DFT results

Crystal  Space group  System  Functional  Remark  Result
MgCdW2O8  #3  -  DFT-PBE  doubtful  hole effective mass mh* harmonically averaged over directions 2.332 m_0
La8N4Te3Se3  #6  -  DFT-PBE  -  hole effective mass mh* harmonically averaged over directions 0.829 m_0
sinoite (Si2N2O)  -  +3% biaxial strain parallel to (100), zero out-of-plane strain  DFT-r2SCAN  -  hole effective mass mh* harmonically averaged over directions 2.282 m_0
Sb4S2TeSeI4  #6  [010], [100] shear strain component = +2.4%  PBE+D3(BJ)  -  hole effective mass mh* harmonically averaged over directions 1.627 m_0; strain energy 0.349 meV/atom; τ 0.156 GPa
Ga2AlBN4  #8  pressurized to 6 GPa  rVV10  doubtful  hole effective mass mh* harmonically averaged over directions 1.136 m_0
GeSnS2Se2  -  2D slab  DFT-PBEsol  doubtful: the gap is so narrow that the bands may be inverted  hole effective mass mh* harmonically averaged over directions 0.344 m_0
Ba3HfTi2O9  #99  -  PBEsol+U  doubtful  hole effective mass mh* harmonically averaged over directions 1.163 m_0
Ga3PAs2  P3m1  at 4 GPa  DFT-PBE  -  hole effective mass mh* harmonically averaged over directions 0.159 m_0
Na7LiB4O10  P1  +2% biaxial strain in the (001) plane  DFT-PBE  doubtful  hole effective mass mh* harmonically averaged over directions 6.309 m_0
Cu2CdHfO4  #12  -  DFT-PBE  doubtful  hole effective mass mh* harmonically averaged over directions 2.888 m_0
Sn2NBr  -  2D slab, +1.6% in-plane uniaxial strain perpendicular to the shortest lattice vector  DFT-PBE  doubtful  hole effective mass mh* harmonically averaged over directions 0.321 m_0
Cd6TeS3Se2  Cm  -1% biaxial strain in the (001) plane  DFT-r2SCAN  doubtful  hole effective mass mh* harmonically averaged over directions 0.386 m_0
Ge5SiN8  #216  -  DFT-PBE  -  hole effective mass mh* harmonically averaged over directions 0.712 m_0
CaHf2O5  #63  -  DFT-PBE  doubtful  hole effective mass mh* harmonically averaged over directions 1.697 m_0
tetragonal CaTiO3  I4/mcm  -1% uniaxial strain along [110]  DFT-r2SCAN  doubtful  hole effective mass mh* harmonically averaged over directions 1.862 m_0
GaAlP2  #115  -  DFT (LDA)  -  hole effective mass mh* harmonically averaged over directions 0.264 m_0
ScGaN2  #166  -  DFT-PBEsol  -  hole effective mass mh* harmonically averaged over directions 0.631 m_0
Cs2CdPbBr6  Fm-3m  -  DFT-PBE  -  hole effective mass mh* harmonically averaged over directions 0.529 m_0
ZrTiO4  #4  -  DFT (LDA)  doubtful  hole effective mass mh* harmonically averaged over directions 1.617 m_0
Sc2YInO6  #8  -  DFT (LDA)  doubtful  hole effective mass mh* harmonically averaged over directions 3.140 m_0
GeTi3O8  #47  -  revPBE  -  hole effective mass mh* harmonically averaged over directions 2.060 m_0
MgCdGe2O4  P4mm  -  r²SCAN+rVV10  doubtful  hole effective mass mh* harmonically averaged over directions 1.608 m_0
ZrPCl  #115  pressurized to 2 GPa  DFT-PBEsol  -  hole effective mass mh* harmonically averaged over directions 0.826 m_0
cryolite-type Na3YF6  -  -  DFT-PBEsol  doubtful  hole effective mass mh* harmonically averaged over directions 8.441 m_0